First-principles data

TlCdPS4 (space group P21/m) by r2SCAN+rVV10 => calculated band gap 1.7 eV
ScInSe3 (space group Cmc21) by r2SCAN+rVV10 => hole mass (along b) 0.27 m_e, hole mass (along c) 1.9 m_e, hole mass (along a) 2.0 m_e
Co2MnNb4Se12 (space group C2/m) by r2SCAN+rVV10 => nearest neighbours (Co–Se) 2.34 Å, nearest neighbours (Mn–Se) 2.40 Å, nearest neighbours (Nb–Se) 2.52 Å
ZrCo4Ga (space group F-43m) by DFT-r2SCAN => electrons per atom (filled shells, Ga 4p) 2.7, band centre from the Fermi level (filled shells, Ga 4p) -3.55 eV
NaLiTiN2 (space group C2/m) by DFT-r2SCAN => electrons per atom (filled shells, Ti 3d) 2.3, band centre from the valence band top (filled shells, Ti 3d) -2.06 eV, electrons per atom (filled shells, N 2p) 4.4, band centre from the valence band top (filled shells, N 2p) -1.69 eV
CaRhIrGa2 (space group P4/nmm), 193Ir Mössbauer resonance by DFT-r2SCAN => isomer shift against Ir metal (Ir) 1.15 mm/s
Sm2Zn17 (space group R-3m) by DFT-r2SCAN => mean Bader basin volume (Sm) 19.3 Å³, mean Bader basin volume (Zn) 15.2 Å³
MnF2 (space group Pbcn) by r2SCAN+U => elastic constant (C44) 20.6 GPa, elastic constant (C55) 35.1 GPa, elastic constant (C66) 41.5 GPa
MgIr2B2 (space group I4/mmm) by DFT-r2SCAN => mean Bader basin volume (Mg) 5.2 Å³, mean Bader basin volume (Ir) 19.0 Å³, mean Bader basin volume (B) 8.2 Å³
Ag2Al2SeS3 (space group C2) by DFT-r2SCAN => elastic constant (C11) 91.4 GPa, elastic constant (C12) 56.9 GPa, elastic constant (C13) 50.6 GPa, elastic constant (C22) 84.5 GPa, elastic constant (C23) 57.6 GPa, elastic constant (C33) 94.2 GPa
FeCoPd2 (space group P4/mmm) by DFT-r2SCAN => shear modulus 69.3 GPa, Young's modulus 184 GPa, Poisson ratio 0.33, density 10.1 g/cm³, hydrostatic bulk modulus 180 GPa, universal anisotropy index 2.9
Cs2Zn3SiP4 (space group C222) by DFT-r2SCAN => volume 24 Å³ per atom
C5H11Cl3GaN (space group P-1) by r2SCAN+rVV10 => mean electron effective mass 1.20 electron masses
Rb2Na2CeO4 (space group C2/m) by r2SCAN shifted to the HSE06 gap => refractive index at long wavelengths 1.79, electronic permittivity 3.21, refractive index at 589 nm 1.85, birefringence at long wavelengths 0.125, birefringence at 589 nm 0.146, Abbe number 19
Hf2NbCu (space group P4/mmm) by DFT-r2SCAN => field gradient Vzz (Hf) 11.4 ×10²¹ V/m², field gradient's asymmetry (Hf) 0.00, quadrupole coupling size (Hf) 926 MHz, highest NQR line (Hf) 199 MHz, field gradient Vzz (Nb) 8.27 ×10²¹ V/m², field gradient's asymmetry (Nb) 0.00
ZnRu2O6 (space group P42/mnm) by DFT-HSE06 => calculated least direct gap 1.42 eV
PdAsS (space group Pca21) by DFT-r2SCAN => mean Bader charge (Pd) 0.15 e, mean Bader charge (As) 0.39 e, mean Bader charge (S) -0.55 e
K3Pd2H4 (space group Cmcm) by DFT-r2SCAN => mean Bader charge (K) 0.72 e, mean Bader charge (Pd) -0.35 e, mean Bader charge (H) -0.36 e
NaVI4 (space group P-1) by r2SCAN+U+rVV10 => field gradient Vzz (Na) -0.33 ×10²¹ V/m², field gradient's asymmetry (Na) 0.33, quadrupole coupling size (Na) 0.836 MHz, highest NQR line (Na) 0.425 MHz, field gradient Vzz (V) -6.73 ×10²¹ V/m², field gradient's asymmetry (V) 0.41
KPb2(CO3)2F (space group P63/mmc) by r2SCAN+rVV10 => electrons per atom (filled shells, C 2p) 1.4, band centre from the valence band top (filled shells, C 2p) -5.75 eV, electrons per atom (filled shells, O 2p) 4.8, band centre from the valence band top (filled shells, O 2p) -3.02 eV, electrons per atom (filled shells, F 2p) 5.6, band centre from the valence band top (filled shells, F 2p) -3.23 eV
CoNi2Pt (space group I4/mmm) by DFT-r2SCAN => volume 12 Å³ per atom
BaNiIrCu (space group R3m) by DFT-r2SCAN => permittivity at 633 nm (ε1) 4.4, permittivity at 633 nm (ε2) 22
Tutton salt Tl2Zn(SO4)2·6H2O by DFT-r2SCAN => electron mass (at 12° from a) 0.69 m_e, electron mass (at 12° from the normal to the ab plane) 0.89 m_e, electron mass (along b) 2.0 m_e
Ti3GaC (space group Pmmm) by DFT-r2SCAN => absorption of a small sphere in water (400 to 700 nm) 13 μm²/μm³, absorption of a small sphere in water (700 to 1350 nm) 5.1 μm²/μm³